Calculated properties

* cubic AcVO3 in Pm-3m: DFT (r2SCAN) modulus of rigidity (G) 104 GPa, E 264 GPa
* monoclinic Mg3TeSe2 in Cc: DFT (r2SCAN) BTE-calculated LTC along the a axis at 300 K using r2SCAN 10.94 W/m-K, lattice thermal conductivity along the b axis at 300 K (BTE, r2SCAN) 9.48 W/m-K, κ_ph ∥ c (300 K, BTE, r2SCAN) 11.21 W/m-K, phonon mean free path at which the normalized cumulative κ_L reaches 0.5 (BTE with r2SCAN, T = 300 K) 124.7 nm, r2SCAN-BTE orientationally averaged lattice thermal conductivity at 300 K in the isotopically pure limit 11.05 W/m-K, four-phonon scattering rate of heat-carrying phonons normalized to their total rate at 300 K (Boltzmann equation, r2SCAN functional) 13.1 %
* trigonal ZnHfN2 in P3m1: AMSET (on r²SCAN's bands) μ_n (photodiode) 45.7 cm2/V·s, μ_h (photodiode) 111.9 cm2/V·s
* Sr2AsBr in R-3m, (0001) surface: r²SCAN+rVV10 ionization potential (IP) 4.33 eV
* cubic AlMo4S8 in F-43m: DFT (PBEsol) maximum local moment m_max 0.15 μ_B, net magnetization 0.05 T, absolute spin polarisation at the Fermi level 59 %, FM stabilisation energy against the most favourable competing order 4 meV per magnetic atom
* SrAg2GeS4 in I-42m: DFT (r2SCAN) theoretical density 4.64 g/cm³, energy relative to the most stable decomposition products -21 meV/atom, crystal binding energy relative to isolated atoms 3.77 eV per atom [measured: density = 4.688 g/cm³ (tetragonal, calculated from X-ray cell)]
* o-SiP: r²SCAN+rVV10 modulus of rigidity (G) 25 GPa, E 61 GPa
* triclinic SrCa3La2As2O12 in P1: r²SCANh, of the electrons alone, at long wavelengths birefringence magnitude 0.019, index of refraction 1.944